{"compound": "dissociation of adsorbed SiI3CH2CHCH2 into adsorbed SiI2CH2CHCH2 and I on the Co/Si-terminated CoSi(100) surface", "method": "RPBE//rev-vdW-DF2", "remark": "not checked against measurements; a pose with a barely broken bond is lower", "energy of reaction with all species adsorbed separately [eV]": -1.45}
{"compound": "SiH4 adsorption complex on OH-covered amorphous InGaZnO4, with 6.9 OH groups/nm²", "system": "associative (non-dissociative) adsorption at 0.86 nm⁻²", "method": "r2SCAN+rVV10", "remark": "one small patch, and a learned potential made the glass; the surface is metastable, as it has a lower form", "E_def(surface) [eV]": 0.01, "E(adsorbate in adsorbed geometry) − E(relaxed free adsorbate) [eV]": 0.01, "interaction energy of the strained adsorbate and surface in the distortion/interaction analysis [eV]": -0.39, "non-local van der Waals contribution to the adsorption energy [eV]": -0.18, "adsorption ΔZPE [eV]": 0.04, "maximum harmonic frequency of the adsorbate [1/cm]": 2291}
{"compound": "amorphous SiO2 with 4.1 OH per nm²", "system": "reaction WF6 → WF5* + F* at a full inhibitor layer of (dimethylamino)trimethylsilane (bound by SiMe3(NMe2) + H* → SiC3H9* + C2H7N; 2.8 per nm²), 1.45 nm² cell", "method": "optB88-vdW//r2SCAN+rVV10", "remark": "not checked against measurements; from a constrained structure, not a true saddle; includes a rearrangement of the surface; one patch of a glass that a learned potential made; the slab has a lower form", "TS energy relative to separated reactants [eV]": 0.63, "barrier height measured from the adsorbed state [eV]": 1.06, "ETS(inhibited) − ETS(uninhibited), each at its best site [eV]": 0.24}
{"compound": "the gas-phase dissociative electron attachment e⁻ + RuCpCl → RuCp + Cl⁻", "method": "r2SCAN-D4//ωB97X-D3(BJ)", "remark": "not checked against measurements", "thermodynamic threshold (T = 0 K) [eV]": 1.52}